First-principles data

r²SCAN with a full core hole gives an O atom (neighbours Ga at 1.85 Å (which has 4 O), Zn at 2.05 Å (5 O), In at 2.17 Å (5 O), In at 2.42 Å (5 O)) in amorphous-phase InGaZnO4 (defect-free, quenched sample 6, 1 eV broadening, energy scale calibrated to ZnO's measured peak) (remark: such values missed their lab check; a learned potential made the glass) an onset of the O K-edge absorption (where the cross-section reaches 0.25 Mb) of 531.97 eV, a centroid of the O K-edge absorption (over 528 to 548 eV) of 538.43 eV, a peak energy of the O K-edge absorption (1st of 4 peaks) of 533.6 eV, a peak energy of the O K-edge absorption (2nd of 4 peaks) of 535.5 eV, a peak energy of the O K-edge absorption (3rd of 4 peaks) of 540.1 eV and a peak energy of the O K-edge absorption (4th of 4 peaks) of 541.9 eV.